First-principles data

PBEsol run on orthorhombic BeSiSb2 [Amm2, no. 38] finished: V/N = 24.3 Å³/atom
PBEsol run on CaCoS2O8 [C2/m], +0.5% uniaxial strain along [100] finished: V/N = 12.2 Å³/atom
Stillinger-Weber (force field) run on monoclinic Cd2HgS2Te [Cm, no. 8] finished: V/N = 27.6 Å³/atom
HSE06 run on orthorhombic Si2CN4 [Aea2, no. 41], -0.5% [010] uniaxial strain finished: V/N = 13.2 Å³/atom
PBEsol run on hexagonal In5Sb3S [P63/mcm, no. 193] finished: V/N = 25.6 Å³/atom
PBEsol run on BaCaPb [Pnma], at 3 GPa finished: V/N = 34.4 Å³/atom
HSE06 run on rhombohedral HgAlN3O6 [R3, no. 146] finished: V/N = 22.2 Å³/atom
r2SCAN run on orthorhombic MgFePdPt [Pmmm, no. 47] finished: V/N = 14.7 Å³/atom
r2SCAN run on tetragonal Fe2Co5Ni [I4/mmm, no. 139], -1% [001] uniaxial strain finished: V/N = 11.0 Å³/atom
GFN1-xTB (tight binding) run on tetragonal InAlP2 [P-4m2, no. 115], under 2 GPa pressure finished: V/N = 23.1 Å³/atom
r2SCAN run on Sr4ZnCdSi4O2S12 [P-4] finished: V/N = 23.0 Å³/atom
PBEsol run on tetragonal Mn4CoAl5 [P4/mmm, no. 123], +0.5% equibiaxial strain in (001) finished: V/N = 12.5 Å³/atom